W2MoTe6 in P3m1 by r²SCAN+rVV10 -> mean Bader charge on tungsten atoms 0.73 e, mean Bader charge on molybdenum atoms 0.68 e, mean Bader charge on tellurium atoms -0.36 e